Calculated properties

Within r2SCAN+rVV10, an O dangling bond (backed by one Hf) with added H near the interface of amorphous HfO2 on monolayer WS2 (in the amorphous HfO2, 2.0 Å away from interface 1) (remark: one site in one model; a lower structure may be missing; not checked against measurements) is found to have a binding energy (positive if bound) relative to interstitial H 5.6 Å into the amorphous HfO2 (Fermi level at the VBM of monolayer WS2) of 0.90 eV, a binding energy (positive if bound) relative to interstitial H 5.6 Å into the amorphous HfO2 (Fermi level at mid-gap of monolayer WS2) of 1.11 eV and a binding energy (positive if bound) relative to interstitial H 5.6 Å into the amorphous HfO2 (Fermi level at the CBM of monolayer WS2) of 1.11 eV.